ordered Sn₂.₅Ge₀.₅C₂ (space group #82)
functional: DFT (r2SCAN)
harmonic mean of the directional hole effective masses: 0.109 mₑ

TiCr₅ (space group #12)
functional: r2SCAN+rVV10
D(E) averaged from about 0.2 eV below to about 0.2 eV above EF: 0.622 states/eV per atom